ScGaNb₂O₈ (P1̄) (+3% (010) biaxial strain) was studied in r2SCAN0, where its computed smallest direct gap equals 5.682 eV.
Within r2SCAN+rVV10, Ni2S3 (R-3) (on the lattice of Ni2Se3) is found to have a density of states within about 0.2 eV of the Fermi level of 0.634 states/eV per atom.
CuGa₂Te₄ (P4̄2m) was studied in PET-OMAD-S (machine-learned potential) (remark: without LO-TO splitting), where its highest zone-center phonon equals 223 cm-1.
BaPbAu2As2 (P-3m1) was studied in DFT (PBEsol), where its density of states within about 0.2 eV of the Fermi level equals 0.161 states/eV per atom.
Within DFT (PBEsol), WCo2Ni (P4/mmm) is found to have a mean Fermi velocity of 2.393 10⁵ m/s.
Within r2SCAN+D3(BJ)-ATM, BaSrPdAg₃Ga₄ (I2₁2₁2₁) (under uniaxial strain of +1.5% in the [001] direction) is found to have a density of states within about 0.4 eV of the Fermi level of 0.509 states/eV per atom.
La₂FeAlO₆ (C2/m) (+2% (001) biaxial strain) was studied in DFT (r2SCAN) (remark: doubtful), where its hole mass (harmonic mean over directions) equals 1.766 m_e.
Within DFT (LDA), CrTeBr (C2/m) (remark: doubtful: the gap is so narrow that the bands may be inverted) is found to have an electron effective mass of 0.51 m_e.
In₅AlN₃As₃ (P3m1) was studied in PET-OMAD-S (machine-learned potential), where its lowest optical phonon at the zone centre (negative if imaginary) equals 26.90 cm⁻¹.
ScZrBi (P4/nmm) was studied in DFT (r2SCAN) (remark: without LO-TO splitting), where its highest zone-center phonon equals 234 cm-1.
Mo₃VS₈ (Pmm2) was studied in r2SCAN+SOC, where its computed band gap equals 0.00 eV.
Within SevenNet-l3i5 (machine-learned potential), CdSc₂SnO₆ (R3) is found to have a shear modulus (Hill average) of 59.07 GPa, a Young's modulus (Hill average) of 157.1 GPa, an elastic constant C11 of 257.1 GPa, an elastic constant C12 of 135.5 GPa, an elastic constant C13 of 102.7 GPa and an elastic constant C33 of 207.8 GPa.
Sn2S3Se (C2/m) (-1% biaxial strain in the (001) plane) was studied in rev-vdW-DF2 (remark: doubtful), where its electron effective mass equals 0.34 m_e.
Within DFT (PBEsol), Hf₂RuAl₃ (P6₃/mmc) is found to have a bulk modulus of 153 GPa.
Sr₂Mn₄Si₃Ge (Amm2) (at a pressure of 2 GPa) was studied in DFT (PBEsol), where its lattice constant a equals 5.610 Å, its lattice constant b equals 5.607 Å, its lattice constant c equals 10.70 Å, its density equals 5.444 g/cm³, its mean distance to the nearest neighbour equals 2.497 Å and its shortest distance from Si to its first shell of neighbours equals 2.331 Å.
Within DFT (PBEsol), La₄As₂SbBi (P2/m) (under uniaxial strain of +2.4% in the [100] direction) is found to have a density of states within about 0.2 eV of the Fermi level of 0.157 states/eV per atom, an energy relative to the unstrained cell of 3.689 meV/atom and a uniaxial stress, positive in tension of 1.630 GPa.
In3PbBi (P21/m) was studied in MACE-MPA-0 (machine-learned potential) (remark: doubtful), where its volume equals 29.5 Å³/atom.
Cd₃Sn₃S₄Se₂ (C2/m) was studied in hybrid DFT (HSE06), where its computed smallest direct gap equals 1.042 eV.
Within r2SCAN+D3(BJ), C₈H₆N₂O₂Se₄ (P1̄) is found to have a density of 2.763 g/cm³, a mean distance to the nearest neighbour of 1.320 Å, a lattice constant a of 4.691 Å, a lattice constant b of 6.007 Å, a lattice constant c of 10.58 Å and a mean distance from the Se site to its first shell of neighbours of 1.853 Å.
Within PET-OMAD-S (machine-learned potential), Nb₃MoRu₂ (P4/mmm) (under uniaxial strain of +1.5% in the [001] direction, other dimensions fixed) is found to have an energy relative to the unstrained cell of 3.715 meV/atom and a uniaxial stress, positive in tension of 4.985 GPa.
Within EV93, HfZr₂S₃Se₃ (R3) is found to have a median energy of the optical transitions of 3.512 eV.
Mn₃Si (Pm3̄m) (using the Mn₃Ge cell parameters) was studied in TM, where its magnetic moment equals 1.33 μB/atom.
Experiment gives unstrained MoC (NaCl type, Fm-3m) a band gap of 0 eV (a metal, no gap). gamma-MoC ((0001) biaxial strain, ε_∥ = +1.5%, ε_⊥ = 0) was studied in SCAN, where its computed band gap equals 0.00 eV.
Within hybrid DFT (HSE06), Co₂Si₃ (P4̄c2) is found to have a computed band gap of 0.00 eV.
Within DFT (r2SCAN), ScY6GaN8 (P3m1) is found to have a density of 4.903 g/cm³, a mean distance to the nearest neighbour of 2.256 Å, a lattice constant a of 3.950 Å, a lattice constant c of 19.06 Å and a mean distance from the Y site to its 4 nearest neighbours of 2.294 Å.
V₆CrGe (Pm3̄) was studied in MS1 (remark: doubtful: it includes the strain energy of another functional's geometry), where its formation energy equals -0.17 eV/atom.
Zr4Fe7Ge6 (Im-3m) (+3% biaxial strain in the (001) plane) was studied in PBEsol+DMFT, where its largest lasting moment of a d shell in the paramagnet equals 1.260 μB, its largest instantaneous moment of a d shell equals 2.101 μB and its mass enhancement of the quasiparticles equals 2.678.
Al₃PtAu₂ (P4/mmm) was studied in MACE-MPA-0 (machine-learned potential) (remark: doubtful: it relaxed to a cell whose proportions differ from the given one's by over 8%), where its volume equals 15.7 Å³/atom.
SrIr₂Si₂ (I4/mmm) was studied in HSEsol, where its computed band gap equals 0.00 eV.
W₂Co₃Ag₃ (Amm2) (shear strain of +1.5% between the [100] and [001] directions) was studied in PET-OMat-S (machine-learned potential), where its energy relative to the unstrained cell equals 0.482 meV/atom and its shear stress equals 0.684 GPa.
Within DFT (PBEsol), ThCr2Si2-type LaCo2Si2 (I4/mmm) is found to have a computed band gap of 0.00 eV.
Within r2SCAN+D3(BJ), TiSn₃SSe₇ (P3m1) (-1.5% (0001) biaxial strain) is found to have an energy relative to the unstrained cell of 5.113 meV/atom and a mean in-plane stress, positive in tension of -2.254 GPa.